Computed values

Q: What does r²SCAN+rVV10 give for SeSn3Te3 (P21/m, #11)?
A: The DOS at the Fermi level is 0.38 per eV per atom.

Q: What does r²SCAN+U+rVV10 give for Br6Cu2Sb (C2/m, #12)?
A: The mean Bader basin volume V_Bader of Cu is 14.6 Å3, the mean Bader basin volume V_Bader of Sb is 19.9 Å3 and the mean Bader basin volume V_Bader of Br is 34.6 Å3.